Al$_{2}$Hf$_{2}$O$_{7}$ (space group C2/m, monoclinic) | v2-sregTM | directionally averaged hole effective mass (harmonic mean): 1.668 m_0
MoRh$_{8}$ (space group I4/mmm, tetragonal) | PBEsol | volume per atom: 13.8 A^3/atom
ScPt$_{2}$Sn (space group Cmcm, orthorhombic) | r2SCAN | heat of formation: -1.00 eV atom⁻¹
In$_{2}$GaSe$_{2}$S (space group P3m1, trigonal), at 0.5 GPa | HSE06+D3 | volume per atom: 26.7 A^3/atom
In$_{6}$IrTeSe (space group P$\bar{6}$2c, hexagonal) | r2SCAN | density: 7.959 g/cm^3 | mean distance to the closest neighbouring atom: 2.880 Å | unit-cell parameter a: 7.676 Å | cell length c: 8.895 Å | d$_{avg}$ (In site to first-shell neighbours): 3.294 Å
CaPdSn$_{2}$ (space group Cmcm, orthorhombic) | HSEsol | electronic DOS in a window of about ±0.2 eV centered on the Fermi energy: 0.319 states/eV per atom
ordered PbSe$_{0.5}$Te$_{0.5}$ (space group Cm, monoclinic) | B3LYP | optical absorption threshold at 10 per micron: 1.972 eV | reflectivity at 589 nm: 45.53 % | real refractive index (589 nm): 5.059 | k (589 nm): 0.662 | real refractive index (193 nm): 0.962 | k (193 nm): 2.288
PtRhNiAl$_{3}$ (space group P4mm, tetragonal), -1.2% uniaxial strain along [110] | r²SCAN+rVV10 | volume per atom: 13.0 A^3/atom